Within vdW-DF3-opt2, neutral interstitial hydrogen in Hf$_8$Ga$_2$C$_3$N$_3$ (P-3m1) (calculated in a cell of 48 atoms) is found to have a DOS within ~0.4 eV of E$_F$ of 0.237 states/eV per atom. U$_4$Sb$_4$Bi$_3$As (I-42m) was studied in PET-OMat-S (machine-learned potential), where its volume per atom equals 28 Å^3/atom. Within DFT (r2SCAN), TiNi$_4$ (110) (I4/m) (4.0 Å thick film) is found to have an electron work function of 4.6 eV. Neutral antisite cobalt on the molybdenum sublattice in MoIrCo$_2$ (P4/mmm) (calculated in a cell of 32 atoms) was studied in DFT (r2SCAN), where its mean radial displacement of the defect's first coordination shell (positive outward) equals -0.014 angstrom and its max. displacement of host atoms equals 0.018 angstrom. Within DFT (r2SCAN), the (110) surface of Ti4NbCN4 (I4/mmm) (8.5 Å film) is found to have an average nearest-neighbor distance of 2.037 angstrom, a distance between the top and bottom atomic planes of the slab of 6.829 angstrom and a shortest interatomic contact of 1.937 angstrom. A (110) film of Pd$_3$Te (thickness of about 14 Å, with substitution of the outermost Pd by Zr) was studied in DFT (r2SCAN) (remark: doubtful: the cells may differ in a second way, such as a distortion that only some of them made, so their differences needn't come from the stated change), where its DOS within ~0.2 eV of E$_F$ equals 0.496 states/eV per atom. The (10-10) surface of HCoO2 (R-3m) (4.1 Å film) was studied in TM, where its calculated VBM–CBM gap equals 0.0 eV. Zr2TiSi2 (P4/mbm) was studied in SG4, where its enthalpy of formation equals -1.0 eV per atom. Within DFT (PBEsol), Mg3Y3CuGe2 (P-62m) is found to have an isotropic shear modulus μ (Hill approximation) of 52.51 GPa, an aggregate Young's modulus Y (VRH) of 126.9 GPa, an elastic constant C$_{11}$ of 132.0 GPa, an elastic constant C$_{12}$ of 28.86 GPa, an elastic constant C$_{13}$ of 54.74 GPa and an elastic constant C$_{33}$ of 113.2 GPa. Within DFT (PBEsol), a neutral O vacancy (1-fold site) in RbNbAsO5Cl (P4/nmm) (36-atom cell) is found to have a total spin magnetic moment of the cell of 2 μ_B and a maximum local spin moment of 0.977 μ_B. Sc$_3$Ru$_2$Ga (P4/mmm) was studied in DFT (r2SCAN), where its DOS within ~0.2 eV of E$_F$ equals 0.469 states/eV per atom. Within vdW-DF2, a gallium-on-zinc substitution in Rh$_2$NiZn$_4$ (I4/mmm) (1 in every 16 substituted) is found to have a DOS within ~0.4 eV of E$_F$ of 0.257 states/eV per atom. A gold-on-magnesium substitution (13-fold site) in Mg$_3$RhAg$_2$ (P4/mmm) (1 in every 12 substituted) was studied in DFT (r2SCAN), where its DOS within ~0.4 eV of E$_F$ equals 0.305 states/eV per atom. A (100) film of NbNiAs (thickness of about 9 Å, with substitution of the outermost As by P) was studied in DFT (PBEsol), where its DOS within ~0.2 eV of E$_F$ equals 0.580 states/eV per atom. Ag$_6$Cu (R-3m) was studied in PET-MAD-S 1.6 (machine-learned potential), where its volume per atom equals 17 Å^3/atom. Ti$_3$Ta$_2$C$_4$ (C2/m) was studied in DFT (r2SCAN), where its volume per atom equals 12 Å^3/atom. A palladium-on-platinum substitution in NbMo$_5$Pt$_2$ (P-4m2) (1 in every 8 substituted) was studied in hybrid DFT (HSE06), where its DOS within ~0.4 eV of E$_F$ equals 0.723 states/eV per atom. LaRhPF (100) (P4/nmm) (3.9 Å thick film) was studied in DFT (r2SCAN), where its calculated VBM–CBM gap equals 0.0 eV. Within r2SCAN+D3(BJ), a sheet of Pd$_3$V$_2$S$_8$ (P-3m1) (number of layers: 2) is found to have an electron affinity of 5.4 eV. The (001) surface of La2Se3 (P21/m) (8.4 Å film) was studied in DFT (PBEsol), where its ionisation energy equals 3.9 eV. An antimony-on-arsenic substitution (next to 4 Ga) in In$_3$Ga$_5$As$_8$ (Fmm2) (1 in every 16 substituted) was studied in SOGGA (remark: doubtful: it includes the strain energy of another functional's geometry), where its substitution energy E$_{sub}$ equals 0.5 eV. The (100) surface of In2AlNAs2 (I-4m2) (7.9 Å film) was studied in DFT (LDA), where its electron work function equals 4.9 eV. Within DFT (PBEsol), Ag$_2$CuSn (100) (Pmmn) (4.6 Å thick film) is found to have an E$_{surf}$ of 0.8 J/m2. Within hybrid DFT (HSE06), BaSrSbI (R3m) is found to have an enthalpy of formation of -1.6 eV per atom. A sheet of Hf$_2$S$_2$TeSe was studied in DFT (PBEsol) (remark: doubtful: the reference from which the result counts may be unsound), where its mixing energy relative to isostructural HfSTe and HfSSe sheets equals 2.099 meV per atom. Within hybrid DFT (HSE06), a neutral oxygen monovacancy in RaMnTeO$_6$ (P312) (calculated in a cell of 27 atoms) is found to have a calculated largest gap near E$_F$ of 1.489 eV, a calculated gap between the highest occupied and lowest unoccupied levels of 1.489 eV, a total spin magnetic moment of the cell of 9 μ_B and a maximum local spin moment of 3.051 μ_B. Y$_2$OS$_2$ (001) (P2$_1$/c) (10.1 Å thick film) was studied in hybrid DFT (HSE06), where its electron affinity equals 3.1 eV. LaAgZn$_2$ (001) (Pnma) (15.3 Å thick film) was studied in DFT (r2SCAN), where its electron work function equals 2.8 eV. Within hybrid DFT (HSE06), La$_8$As$_5$P (I-4) is found to have an enthalpy of formation of -1.5 eV per atom. A (100) film of LaAuGaAl$_2$ (thickness ≈ 9 Å, indexed as {100} in the underlying tetragonal cell, Zn substituted for the outermost Al) was studied in BEEF-vdW, where its DOS within ~0.2 eV of E$_F$ equals 0.589 states/eV per atom. Within hybrid DFT (HSE06), a neutral antimony monovacancy (site 1 of 4) in Al$_3$PSb$_2$ (Pm) (calculated in a cell of 48 atoms) is found to have a calculated largest gap near E$_F$ of 0.799 eV and a calculated gap between the highest occupied and lowest unoccupied levels of 0.000 eV. Within DFT (PBEsol), a neutral cobalt monovacancy in CoCN$_2$ (cobalt cyanamide) (P6$_3$/mmc) (calculated in a cell of 32 atoms) is found to have a DOS within ~0.4 eV of E$_F$ of 0.335 states/eV per atom.